Within PBEsol+DMFT, Ir on the Co site in TaCoCuAl [F4̄3m] (1 out of 8) is found to have a largest persistent d-electron local moment in the paramagnet of 0.139 Bohr magnetons and a maximum short-time (τ = 0) d-shell moment of 1.431 Bohr magnetons.

Within HISS, IrPd₂Te₆(101̄0) [P3̄1m] (slab thickness = 18.5 Å) (remark: doubtful: it includes the strain energy of another functional's geometry) is found to have a surface energy per unit area of 0.57 J/m².